Computed values

crystal; system; functional; remark; quadrupole coupling C_Q of ²H [MHz]; field-gradient asymmetry η
amorphous InGaZnO4 (cooled at 270 K/ps); "H atom (neighbours Zn at 1.72 Å (which has 3 O), In at 1.95 Å (4 O); nearest O at 2.62 and 2.63 Å) at an O vacancy holding one H (charge +1; as H on metal; the missing O was bonded to 2 In and 1 Zn; nearest metals Zn at 1.9 Å, In at 2.1 Å, In at 2.3 Å, Ga at 3.2 Å and Ga at 3.3 Å)"; r2SCAN; "such values missed their lab check, which had only other elements; a learned potential made the glass"; 0.056; 0.14